We ran r²SCAN on the (0001) face of K3YSb2O6 (space group P-3m1, no. 164) and found that its VBM depth below vacuum is 3.77 eV. We ran r²SCAN on the (130) face of Fe4O5 (space group Cmcm, no. 63) and found that its VBM depth below vacuum is 3.93 eV. We ran r2SCAN+rVV10 on the (102) face of ordered AlAs0.5P0.5 (space group I-42d, no. 122) and found that its VBM depth below vacuum is 5.80 eV. We ran r²SCAN on the (001) face of Cs3Mg2F7 (space group I4/mmm, no. 139) and found that its VBM depth below vacuum is 5.85 eV. When the (010) face of boron carbide (space group Cm, no. 8) is calculated with r2SCAN+rVV10, the VBM depth below vacuum is 5.56 eV. When the (001) face of Ba2CuMn2F14 (space group C2/c, no. 15) is calculated with r2SCAN+U, the VBM depth below vacuum is 7.03 eV. We ran r²SCAN on the (010) face of NaLuTi2O6 (space group Pmn2_1, no. 31) and found that its VBM depth below vacuum is 6.89 eV. We ran r²SCAN on the (110) face of silicon nitride imide (space group Cmc2_1, no. 36) and found that its VBM depth below vacuum is 6.68 eV. We ran r²SCAN on the (010) face of Zn4MnSe5 (space group Cm, no. 8) and found that its VBM depth below vacuum is 5.88 eV. When the (100) surface of Na2Zn2Si2O7 (space group Ama2) is calculated with r²SCAN, the VBM depth below vacuum is 5.69 eV. We ran r2SCAN+rVV10 on the (110) face of NaTlS3 (space group Cmc2_1, no. 36) and found that its VBM depth below vacuum is 4.53 eV. We ran r2SCAN+D4 on the (0001) face of SbSiTe3 (space group R-3, no. 148) and found that its VBM depth below vacuum is 4.95 eV.